Simulation summary

β-Si3N4(0001) surface terminated with 6.0 NH2 and 6.0 NH per nm², band of the symmetric N-H stretch of NH2 bonded to Si (one mode per cell) at the reacting site before the step N-H* + N-Hf(NH2)3* → (N)2Hf(NH2)2* + NH3 (earlier: HfCl4 binds at N-H and loses Cl as HCl, then NH3 replaces the grafted group's Cl with NH2, releasing HCl (three times)), supercell cross-section 1.5 nm²; GGA-PBEsol (remark: not checked against measurements); integrated IR absorption intensity per cell, polarised along the surface normal: 1.7 km/mol
low-cristobalite SiO2(101) (single-silanol coverage: 4.9 nm⁻²), band of the Si-O stretch of OH bonded to Hf and Si (one mode per cell) at the reacting site before the step O-HfCl3* + H2 → O-HfHCl2* + HCl (earlier: HfCl4 binds at O-H and loses Cl as HCl), supercell cross-section 1.6 nm²; GGA-PBEsol (remark: not checked against measurements; less sure, as it couples to atoms that were held; rough, from few k-points); IIR per cell (in-plane, x + y): 500 km/mol